Compound & Space group & Case & Theory & Remark & Result \\
\hline
θ-Al2O3 & C2/m & interstitial H, charge +1, Cs symmetry & HSE06 at r²SCAN's lattice & - & H–O bond length at the defect 0.969 Å; H···O distance from the defect H atom to the nearest acceptor it points toward 2.166 Å \\
amorphous ternary oxide containing gallium and zinc in a mole ratio of 2 to 1 & - & O atom (bonded to 3 Ga; 3.73 Å from the defect) at an O vacancy holding two H (charge +2; as one H on metal and a hydroxyl; the missing O was bonded to 2 Ga and 1 Zn; nearest metals Zn at 1.7 Å, Ga at 1.8 Å, Ga at 3.1 Å, Ga at 3.3 Å and Ga at 3.3 Å) & LAK on r²SCAN geometries & such values missed their lab check; a learned potential made the glass; includes a lasting rearrangement of the glass & ¹⁷O quadrupolar coupling constant C_Q 3.94 MHz \\
Hf₀.₂₅Zr₀.₇₅O₂:Ge (3.12 cat%) in the monoclinic P21/c phase & - & zero pressure, one Zr₂₄Hf₇GeO₆₄ SQS & DFT (PBEsol) & not checked against measurements & energy relative to the polar orthorhombic Pca2_1 phase -51.1 meV per formula unit \\
reaction Ru(Me-amd)2(CO)2* → Ru(CH3NC(CH3)NCH2)(Me-amd)(CO)2* + H* on Ru(0001) precovered with 15.7 Zn per nm² & - & 1.59 nm² cell, Me-amd: N,N'-dimethylacetamidinate & harmonic transition-state theory on optB88-vdW//rev-vdW-DF2 & the same calculation in rev-vdW-DF2 missed its lab check on clean surfaces' barriers; may be too fast, as any rise to the separated fragments isn't counted & log10(kf/s⁻¹) at 200 °C -0.4; log10(kf/s⁻¹) at 300 °C 1.8; log10(kf/s⁻¹) at 400 °C 3.4; log10 of the reactive sticking coefficient at 300 °C -10.5 \\
4H-SiC & P63mc & F on C's site next to a vacancy of Si, 4H polytype, charge -3, on the Si site with 4 C at 1.88 to 1.89 Å and the C site with 4 Si at 1.88 to 1.90 Å & r2SCAN meta-GGA & - & ⟨q_Bader⟩ over 2 C atoms at 2.3 Å from the defect centre -2.63 e; Bader atomic charge at a single Si site (distance to defect centre: 2.4 Å) 2.85 e; Bader atomic charge at a single Si site (distance to defect centre: 2.6 Å) 2.05 e; Bader atomic charge at a single Si site (distance to defect centre: 2.7 Å) 2.02 e; Bader atomic charge at a single C site (distance to defect centre: 2.7 Å) -2.64 e; Bader atomic charge at a single Si site (distance to defect centre: 2.8 Å) 2.76 e \\
amorphous ternary oxide containing gallium and zinc in a mole ratio of 1 to 2 & - & O atom (bonded to 1 Ga and 3 Zn; 2.74 Å from the defect) at an O vacancy with one H 3.8 Å away (charge -1; as H on metal; the missing O was bonded to 2 Ga and 1 Zn; the metals nearest to the vacant site are Zn at 1.7 Å, Ga at 1.8 Å, Zn at 2.1 Å, Zn at 2.4 Å and Zn at 2.8 Å) & r2SCAN meta-GGA & such values missed their lab check; a learned potential made the glass; metals trap two of the electrons, and in HSE06 such forms are almost never as stable as charge +1; the sign means little, as η is near 1 & ¹⁷O quadrupolar coupling constant C_Q 1.02 MHz; quadrupolar asymmetry 0.90 \\
bare (110)-oriented surface of rutile-structured SnO₂ & - & C atom (in C5H7O2; bonded to 3 H and C; one of 2 alike) of reacted acetylacetone (enol) (split into C5H7O2 (on Sn) and H (on O)), 0.78 nm⁻² coverage & HSE06 ΔSCF on r²SCAN+rVV10 geometries & its lab check passed, but had no case like this; other products may be lower & binding energy Eb of the carbon 1s level with respect to the vacuum level of the surface without adsorbates (calibrated to one measured line) 290.97 eV \\
amorphous Ga₂O₃ & - & O atom (bonded to 3 Ga; 2.91 Å from the defect) at interstitial H (charge -1; as a hydroxyl; nearest metals Ga at 2.4 Å, Ga at 2.6 Å, Ga at 2.8 Å, Ga at 2.8 Å and Ga at 2.9 Å) & r2SCAN meta-GGA & such values missed their lab check; a learned potential made the glass; metals trap two of the electrons & ¹⁷O quadrupolar coupling constant C_Q 6.15 MHz; quadrupolar asymmetry 0.33 \\